First-principles data

Formula; Space group; Functional; Magnetization M [μB/atom]
Bi2MnTe4; R-3m, #166; r2SCAN+rVV10; 0.00
NaSrCa2Nb4O12; Pm, #6; r2SCAN meta-GGA; 0.00